Computed values

SrLu2S4 (Pnma) by r²SCAN => formation energy -2.4 eV/atom
ErCo4B4 (P42/nmc) by r²SCAN => net moment without 4f moments 0.00 μB per formula unit
ZrTeSe2 (P2_1/m) by r2SCAN+rVV10 => interband ε2 (0.5 eV) 0.66, interband ε2 (0.75 eV) 2.6, interband ε2 (1 eV) 3.5, interband ε2 (1.25 eV) 7.4, interband ε2 (1.5 eV) 11, interband ε2 (2 eV) 12
Re2O7 (P2_12_12_1) by r2SCAN+rVV10 shifted to the HSE06 gap => onset of direct absorption at 1 per μm 4.18 eV, calculated onset above band gap 0.04 eV, onset of direct absorption at 10 per μm 4.45 eV, direct absorption at 589 nm 0.00 per μm, efficiency of an ideal solar cell 0.5 μm thick by direct absorption 0.0 %
C12H12CdI2N2 (C2/c) by HSE => calculated least direct gap 2.99 eV, calculated band gap with spin-orbit coupling 2.99 eV, calculated least direct gap with spin-orbit coupling 2.99 eV
Cs2KIn3F12 (R-3m) by r²SCAN => electron effective mass 0.61 m_e
Ca6PN2I3 (C2/m) by r2SCAN+rVV10 => volume 25 Å³/atom
C9H10AsNO4 (P-1) by r2SCAN + SOC => valence spin splitting 0.00 meV, valence spin splitting coefficient α 0.00 eV Å, conduction spin splitting 0.00 meV, conduction spin splitting coefficient α 0.00 eV Å